Computed values

HSE06 run on δ-Cr, substitutional Ti impurity (TiCr) (14-fold site), 1 in 32 finished: DOS within ~0.4 eV of EF = 0.450 states/eV per atom
r2SCAN+SOC run on trigonal Hf₅TiC₆ (#164), neutral interstitial B atom (Bᵢ), 36-atom cell finished: DOS within ~0.4 eV of EF = 0.181 states/eV per atom
optB88-vdW run on Y6SbP2Se3 (P-1) finished: DOS within ~0.4 eV of EF = 0.330 states/eV per atom
PBEsol run on hexagonal Ti₄AlSiN₂ (#187) finished: DOS within ~0.4 eV of EF = 0.440 states/eV per atom
PBEsol run on Fe2CoPtB2 (Fmm2), neutral B vacancy, 36-atom cell finished: DOS within ~0.4 eV of EF = 0.818 states/eV per atom, degree of spin polarisation around EF = -37.31 %, net spin magnetic moment per cell = 32.1 μB, highest spin moment of any atom = 2.288 μB
HSE06 run on PdIn (C2/m), Pb substituting for In (next to 5 In and 6 Pd), 1 in 15 finished: DOS within ~0.4 eV of EF = 0.304 states/eV per atom
r2SCAN+SOC run on Ag7Cu2 (C2/m), neutral Ag vacancy (site 4 of 4), 27-atom cell finished: DOS within ~0.4 eV of EF = 0.257 states/eV per atom
r2SCAN+SOC run on rhombohedral Sr₃Rh₂Zn (#167), La at the Sr position (LaSr), 1 in 12 finished: DOS within ~0.4 eV of EF = 0.445 states/eV per atom
mBEEF run on rhombohedral TaS₂ (#166) finished: DOS within ~0.4 eV of EF = 0.448 states/eV per atom
LDA run on trigonal Sn₃Sb₂Se₆ (#162) finished: DOS within ~0.4 eV of EF = 0.177 states/eV per atom
HSE06 run on Co2B (I4/mcm), Si substituting for Co, 6.25% Si (remark: doubtful: the cell isn't fully relaxed) finished: DOS within ~0.4 eV of EF = 0.215 states/eV per atom, degree of spin polarisation around EF = 7.60 %, net spin magnetic moment per cell = 20.06 μB, highest spin moment of any atom = 1.772 μB
PBEsol run on orthorhombic W₃Ir₂Ni (#38) finished: DOS within ~0.4 eV of EF = 0.728 states/eV per atom